{"formula": "Mg2P2Se6", "sg": "R-3", "xc": "r2SCAN meta-GGA", "electronic permittivity by r2SCAN": 6.05}
{"formula": "Bi4CuCa2Li", "sg": "P-4m2, no. 115", "xc": "r²SCAN+rVV10", "density [g/cm³]": 7.90, "energy above competing phases [meV/atom]": 82, "cohesive energy [eV/atom]": 3.07, "states at Fermi level [per eV per atom]": 0.42}